Calculated properties

Q: What does r²SCAN give for an O atom (bonded to 2 Ga and 2 Zn; 3.72 Å from the defect) at an O vacancy (charge 0; the missing O was bonded to 2 In, 1 Ga and 1 Zn; nearest metals Ga at 1.5 Å, Zn at 2.2 Å, In at 2.3 Å, In at 2.8 Å and Ga at 3.3 Å) in amorphous InGaZnO4 cooled from the melt at 270 K/ps (remark: such values missed their lab check; a learned potential made the glass)?
A: The ¹⁷O quadrupole coupling C_Q (eQV_zz/h) is 2.63 MHz and the quadrupolar asymmetry is 0.77.

Q: What does r²SCAN give for an O atom (bonded to 1 In, 1 Ga and 1 Zn; 2.66 Å from the defect) at an O vacancy holding one H (charge -1; as H on metal; the missing O was bonded to 2 In and 2 Zn; nearest metals In at 1.7 Å, Zn at 1.9 Å, Zn at 2.0 Å, Zn at 2.6 Å and Zn at 3.3 Å) in a-InGaZnO (In:Ga:Zn = 1:1:2) (remark: such values missed their lab check; a learned potential made the glass; it may ionize in a larger cell; metals trap two of the electrons, and in HSE06 such forms are almost never as stable as charge +1; includes a lasting rearrangement of the glass)?
A: The ¹⁷O quadrupole coupling C_Q (eQV_zz/h) is 4.82 MHz and the quadrupolar asymmetry is 0.18.